{"compound": "magnesium metagermanate (MgGeO₃)", "space_group": "Cm", "experiment": "MgGeO3 (ilmenite structure, R-3): longitudinal speed of sound = 7.97 km/s (polycrystal), transverse speed of sound = 4.21 km/s (polycrystal)", "method": "MACE-MPA-0 (machine-learned potential)", "Hill shear modulus [GPa]": 51.45, "Young's modulus (Voigt–Reuss–Hill average) [GPa]": 133.2, "Poisson's ratio (Voigt–Reuss–Hill average)": 0.294, "longitudinal wave speed cL in a polycrystal [km s⁻¹]": 6.426, "S-wave velocity of the polycrystalline material [km s⁻¹]": 3.469, "elastic Debye temperature θD [K]": 514.4}